DFT results

Within GGA-PBEsol, MgPbBi2 (space group P4/mmm) is found to have a density of electronic states g(E) within roughly 0.4 eV on either side of the Fermi level of 0.523 states/eV per atom. Within MGGAC, Sr₂Fe₂Bi₂N (space group C2/m, #12) (remark: not the ground state) is found to have a spin polarisation of the electronic states near the Fermi level of -4.18 % and a largest atomic spin magnetic moment of 1.926 Bohr magnetons. Cr₆CoRh (space group Pm-3, #200) ((1+1) SL) was studied in MACE-MPA-0 (machine-learned potential), where its Hill shear modulus equals 82.84 GPa, its Young's modulus E in the Hill approximation equals 213.5 GPa, its max. Γ phonon freq. (computed cell) equals 211.4 1/cm, its ν_VRH equals 0.288, its polycrystalline P-wave velocity equals 5.831 km s⁻¹ and its polycrystalline transverse sound velocity equals 3.180 km s⁻¹. orthorhombic SiS₂ (space group Ibam, #72) was studied in G0W0+BSE, where its lowest direct exciton binding energy equals 1.295 eV and its refractive index n at 589 nm with electron-hole interaction equals 2.022. Within r²SCAN, CuIn₂AsS₂ (space group I-4m2, #119) is found to have a volume per atom of 23.5 Å³ per atom. Zn₂Cd₂SSeTe₂ (space group C2, #5) ((1+1) SL) was studied in GGA-PBEsol, where its enthalpy of formation equals -0.50 eV atom⁻¹. PtNi₄ (space group I4/m, #87) was studied in PBEsol+SOC, where its density of electronic states g(E) within roughly 0.4 eV on either side of the Fermi level equals 1.532 states/eV per atom, its largest atomic spin magnetic moment equals 0.624 Bohr magnetons and its maximum on-site orbital magnetic moment (absolute value) equals 0.106 Bohr magnetons. Ag₂PbS₃ (space group Cmc2₁, #36) was studied in AM05 (remark: doubtful: it includes the strain energy of another functional's geometry), where its enthalpy of formation equals -0.03 eV atom⁻¹. SmMnGa (space group P4/nmm, #129) was studied in GGA-PBEsol, where its enthalpy of formation equals -0.18 eV atom⁻¹. Within r²SCAN, TiNiGe (space group Pnma) is found to have an enthalpy of formation of -0.71 eV atom⁻¹. A two-dimensional crystal of Mn₂SSe₂ was studied in r²SCAN, where its net magnetic moment μ equals 1.60 μ_B/atom. CsCl-type HfRh was studied in HSE, where its calculated band gap equals 0.00 eV. In the lab, HfRh (phase not stated) shows a band gap of 0 eV (a metal, no gap). Within LAK, NiIrGe₂ (space group Pmc2₁, #26) ((1+1) SL) is found to have a volume per atom of 15.0 Å³ per atom. Mn₂FeAl (space group P4/mmm, #123) was studied in vdW-DF, where its density of electronic states g(E) within roughly 0.4 eV on either side of the Fermi level equals 0.896 states/eV per atom, its spin polarisation of the electronic states near the Fermi level equals 8.52 % and its largest atomic spin magnetic moment equals 1.812 Bohr magnetons. MgNbFeCo (space group P4/nmm) (1 + 1 superlattice) was studied in r²SCAN, where its density of electronic states g(E) within roughly 0.4 eV on either side of the Fermi level equals 0.318 states/eV per atom, its Hill shear modulus equals 102.4 GPa, its Young's modulus E in the Hill approximation equals 258.0 GPa, its ν_VRH equals 0.260, its polycrystalline P-wave velocity equals 6.617 km s⁻¹ and its polycrystalline transverse sound velocity equals 3.767 km s⁻¹. Within MACE-MPA-0 (machine-learned potential), Zn3Co (space group I4/mmm) is found to have an enthalpy of formation of -0.03 eV atom⁻¹.